DFT results

- H2 dissociation (H2* → 2 H*) on Mo(321) with 5.4 preadsorbed SiCl per nm², cell cross-section 1.11 nm^2: harmonic transition-state theory on RPBE//rev-vdW-DF2 (remark: an adsorbed state may be short-lived; the layer is metastable) log10 of the site-normalized backward rate constant in s⁻¹ at unit coverages, 300 °C 5.4